First-principles data

Compound  System  Method  Remark  Result
In-Ga-Zn oxide (amorphous, 1:3:2 metal atomic ratio)  O atom (bonded to 2 Ga and 1 Zn at 1.84 to 1.99 Å), undefected host, quenched structure no. 8  LAK on r²SCAN geometries  such values missed their lab check; a learned potential made the glass  quadrupole coupling C_Q of ¹⁷O 3.79 MHz
the reaction Ir(MeCp)(chd)* → Ir(cyclo[CH2CHCHCHCHCH])(MeCp)* + H* on Ir(111) precovered with 5.6 CO per nm²  1.61 nm² cell, chd: 1,3-cyclohexadiene  harmonic transition-state theory on r²SCAN+rVV10//rev-vdW-DF2  the same calculation in rev-vdW-DF2 missed its lab check on clean surfaces' barriers; any barrier to entering the layer is left out; may be too fast, as any rise to the separated fragments isn't counted  log10 of the reaction probability per collision from the gas (300 °C, if the layer doesn't block it) 0.0
uncoated rutile-phase SnO2(110)  ordered monolayer of the phosphonic acid C6H6F9O3P (R-PO(OH)2 → RPO3H* + H*, R = 1H,1H,2H,2H-perfluorohexyl, H* on a surface anion), 1.86 molecules per square nanometre, with 2 in the computational cell  rev-vdW-DF2  not checked against measurements; sensitive to the slab's thickness; protons moved, so the layer isn't quite the equation's product  reaction energy per molecule (from the uncoated surface and the gas, negative if favourable) -4.29 eV; reaction energy per area (from the uncoated surface and the gas, negative if favourable) -8.0 eV/nm²
magnesium and molybdenum co-doped ZrO2, antipolar orthorhombic phase (Pbca), at 3.12% and 3.12% of cation sites, respectively  fully relaxed, single Zr30MgMoO64 SQS  LDA  not checked against measurements  calculated band gap (counting any defect levels) 1.9 eV
clean hexagonal La2O3(0001)  etch step *OH + *OH → *O + H2O(g) (H2O forming from OH and a neighbouring OH; once the site has reacted with 2 HF), 1.20 nm² slab model  r²SCAN+rVV10  other bonds change too; the saddle covers only a later part of the step; charges from the smooth valence density  Bader charge of the reacting H atom at the transition state 0.63 e
pristine Pt(111)  ordered monolayer of the sulfonic acid C12H26O3S (R-SO3H → RSO3* + ½ H2, R = dodecyl), 5 molecules per square nanometre, with 1 in the computational cell  BEEF-vdW on rev-vdW-DF2 geometries  this kind of calculation missed its lab check; such changes were mostly too negative; includes a rearrangement of the surface  change in work function on coating -2.25 eV
transition state of the gas-phase reaction Mo(cyclo[CH2CHCHCHCHCHCH])(CO)2 + Si(OH)(OSiH3)3 → MoH(OSi(OSiH3)3)(cyclo[CH2CHCHCHCHCHCH])(CO)2  singlet path; second reactant: a molecular model of a lone silanol; surface modeled: silica  ωB97X-D3(BJ)  -  H-O distance (breaking bond) 1.41 Å; H-O Mayer bond order (breaking bond) 0.22; Mo-H distance (forming bond) 1.70 Å; Mo-H Mayer bond order (forming bond) 0.51; Mo-O distance (forming bond) 2.18 Å; Mo-O Mayer bond order (forming bond) 0.36
SiHCl3(ad) → SiHCl2(ad) + Cl(ad) on RuSi(110) (CsCl prototype, Ru/Si-terminated) with TMM precoverage 2.1 nm⁻²  0.97 nm² cell, tmm: trimethylenemethane  r²SCAN+rVV10//rev-vdW-DF2  the same calculation in rev-vdW-DF2 missed its lab check on clean surfaces' barriers  reverse activation barrier from the separately adsorbed products 1.94 eV; energy of the transition state relative to the gas-phase reactant 0.15 eV